Compound  Symmetry  Case  Method  Result
BiSbI6  -  sheet, +2% uniaxial strain along a shortest lattice vector  revPBE  electron effective mass 0.71 m0
Ga3ScN4  Pm-3m  biaxial ε_∥ = +1.5%, (110) plane  SevenNet-l3i5 (machine-learned potential)  energy difference ΔE with respect to the unstrained lattice 5.882 meV atom⁻¹; average of the two in-plane principal stresses (tension taken as positive) 5.972 GPa